ScCoCuSn [F$\bar{4}$3m, no. 216], neutral cobalt vacancy (V$_{\mathrm{Co}}$), 32-atom cell, from the pure elements; TPSS (remark: doubtful: it includes the strain energy of another functional's geometry); formation energy: 0.0 eV
ScHf$_{3}$Al$_{8}$ [P3m1, no. 156], neutral scandium-on-hafnium antisite (Sc$_{\mathrm{Hf}}$) (next to 12 Al, 3 Hf and 1 Sc), 36-atom cell, from the pure elements; PET-MAD-S 1.6 (machine-learned potential); formation energy: 0.1 eV